compound; case; method; C-H distance in the transition state (breaking bond) [Å]; magnitude of the transition state's imaginary frequency (rigid slab) [cm-1]; net Bader charge on the adsorbate in the transition state [e]; zero-point correction to the forward barrier [eV]
Rh(acac)(CO)₂* → Rh(CH₃C(O)CHC(CH₂)O)(CO)₂* + H* on Rh(211) with 4.5 preadsorbed Si atoms per nm²; 1.78 nm² cell, acac: acetylacetonate; rev-vdW-DF2; 1.54; 946; -1.50; -0.14